Simulation summary

Compound & Space group & System & Method & Remark & Result \\
\hline
Ta3Os & P4/mmm, #123 & - & GGA-PBEsol & - & reflectivity R(λ = 589 nm) 51.53 %; real part of the complex refractive index at 589 nm 3.301; extinction coefficient at 589 nm 2.957; real part of the complex refractive index at 193 nm 1.593; extinction coefficient at 193 nm 2.951 \\
hexagonal zirconium monoxide & - & (10-11) slab, 7.8 Å slab & GGA-PBEsol & - & mean density of states in a window of roughly ±0.2 eV centred on EF 0.367 states/eV per atom \\
TaWMo2N4 & C2, #5 & neutral N vacancy (next to 3 Mo, 2 Ta and 1 W), relative to the pure elements, supercell of 24 atoms & PET-OMat-S (machine-learned potential) & - & energy of formation 1.53 eV \\
PdAgZn2 & Fm-3m & (110) surface, 4.3 Å film & GGA-PBEsol & doubtful & mean density of states in a window of roughly ±0.2 eV centred on EF 0.306 states/eV per atom \\
Y2Ir3Ga & P63/mmc, #194 & neutral Ir vacancy, relative to the pure elements, supercell of 36 atoms & BEEF-vdW & doubtful: it includes the strain energy of another functional's geometry & energy of formation 2.22 eV \\
CdZn2S3 & R3m, #160 & (11-20) slab, 3.9 Å slab & r²SCAN+D4 & - & specific surface energy 0.47 J m-2 \\
YScFe2CGe2 & Cm, #8 & neutral Fe antisite on the C site, relative to the pure elements, supercell of 28 atoms & r²SCAN & - & energy of formation 3.43 eV \\
pentacopper silicide & P-62m, #189 & neutral Cu vacancy (next to 9 Cu and 3 Si), Si-rich limit, 36-atom supercell & HSE06 & doubtful: it includes the strain energy of another functional's geometry & energy of formation 0.77 eV \\
A15 Mo3Al & Pm-3n & Zn substituting for Al, 1 in 8 & r²SCAN+D3(BJ) & - & mean density of states in a window of roughly ±0.4 eV centred on EF 0.401 states/eV per atom \\
InCrS3 & Cmc21, #36 & two-dimensional structure, layer count 1 & LDA & doubtful: it includes the strain energy of another functional's geometry & E_f -0.65 eV/atom \\
Fe3Co2Ni3 & P4mm & - & GAM & - & mean density of states in a window of roughly ±0.2 eV centred on EF 0.984 states/eV per atom; spin polarization ratio near the Fermi energy -71.78 %; largest atomic spin magnetic moment 2.804 Bohr magnetons \\
AlGa3P2As2 & I4/mmm, #139 & - & MACE-MPA-0 (machine-learned potential) & - & volume 17.7 Å^3/atom \\
La3MoO6 & R-3, #148 & neutral Mo vacancy (site 1 of 2), 40-atom supercell & AM05 & not the ground state & total spin magnetic moment of the cell 6 Bohr magnetons; largest atomic spin magnetic moment 1.981 Bohr magnetons \\
Cd2Hg3Te5 & Imm2 & - & MACE-MPA-0 (machine-learned potential) & without LO-TO splitting & highest optical phonon frequency at Γ 137 1/cm \\
LiSr2AgO4 & P4/mmm, #123 & neutral O vacancy, relative to the pure elements, supercell of 32 atoms & r²SCAN & - & energy of formation 2.18 eV \\
Y2PdGa2 & C2/m, #12 & (010) slab, 4.3 Å slab & r²SCAN & - & work function Φ 3.48 eV \\
Y6ScGaN8 & R-3m, #166 & neutral N vacancy (site 4 of 4), relative to the pure elements, supercell of 48 atoms & GGA-PBEsol & - & energy of formation 3.29 eV \\
SnGe5S6 & - & sheet & WC & doubtful: it includes the strain energy of another functional's geometry & mixing energy relative to isostructural GeS and SnS sheets 4.738 meV per atom \\
Hf4FeSi & P4/mcc, #124 & - & GGA-PBEsol & - & E_f -0.45 eV/atom \\
Ti2Ru & P4/mmm, #123 & neutral Ti vacancy (14-fold site), Ti-rich limit, 24-atom supercell & PET-OMat-S (machine-learned potential) & - & energy of formation 2.56 eV \\
Ga4N2AsSb & P-4m2 & neutral Ga-on-As antisite, 32-atom cell, from the pure elements & r²SCAN+SOC & doubtful: it includes the strain energy of another functional's geometry & energy of formation 1.38 eV \\
Mg3BN3 & P4/mmm & neutral B vacancy, 56-atom cell, from the pure elements & BEEF-vdW & doubtful: it includes the strain energy of another functional's geometry & energy of formation 4.76 eV \\
rhombohedral bismuth & - & Ni on a lattice site, 1 out of 32 & HSE06 & - & mean density of states in a window of roughly ±0.4 eV centred on EF 0.255 states/eV per atom \\
Bi3SbSe6 & P21/m, #11 & (010) slab, 8.2 Å slab & HSE12s & - & calculated direct band gap 1.917 eV \\
Cd2SSe & Pmm2 & Bi substituting for S (site 2 of 2), 1 in 6 & MACE-MPA-0 (machine-learned potential) & - & substitution energy 1.89 eV \\
Pt2Ni3B2 & C2/m, #12 & (110) slab, 8.4 Å slab & r²SCAN & - & mean density of states in a window of roughly ±0.2 eV centred on EF 0.578 states/eV per atom \\
Ag3AsSe4 & Pmn21, #31 & (100) slab, 4.0 Å slab & LDA & - & E_vac − E_CBM 4.97 eV \\
SrHfIr2Al & I-4m2, #119 & neutral Ir vacancy, relative to the pure elements, supercell of 25 atoms & HSE06 & doubtful: it includes the strain energy of another functional's geometry & energy of formation 2.76 eV \\
KNa2P & Pmmn & (010) surface, 9.6 Å film & HSE06 & - & avg. NN distance rNN 3.024 Å; slab thickness d between the centres of the outermost atoms 9.236 Å; shortest nearest-neighbor distance 2.897 Å \\
BaSrPdAg & F-43m, #216 & Ni substituting for Ag, 1 out of 8 & HSE06 & - & mean density of states in a window of roughly ±0.4 eV centred on EF 0.430 states/eV per atom \\
V7Si & I4/mmm, #139 & - & BEEF-vdW & doubtful: it includes the strain energy of another functional's geometry & E_f -0.17 eV/atom \\
Ag4Au4Al & Cm & - & GGA-PBEsol & - & volume 16.6 Å^3/atom \\